DFT results

cubic Ba2IrZnSe6 (barium iridium zinc selenide) [No. 225] by GGA-PBEsol → density of states within about 0.2 eV of the Fermi level 1.413 states/eV per atom
SrAg6As2 [P4/mmm] by LDA → density of states within about 0.2 eV of the Fermi level 0.330 states/eV per atom